DFT results

Crystal	System	Functional	Remark	Energy barrier from the adsorbed reactants to the transition state [eV]	Transition-state energy relative to the separated reactants [eV]	ΔE‡_rev [eV]	ΔE‡_overall (maximum of E_j − E_i with state j after state i) [eV]
α-cristobalite SiO2(101) with 4.9 single silanols per nm²	etch step (*O)3TiF + HF(g) → (*O)2TiF2···*OH (HF adding across the Ti-O back bond; Ti in place of the reacting Si atom), 1.63 nm² cell	HSE06-D3(BJ)//r2SCAN+rVV10 with a CCSD(T) cluster correction	r2SCAN+rVV10 missed its lab check on barriers	0.43	0.04	0.47	0.43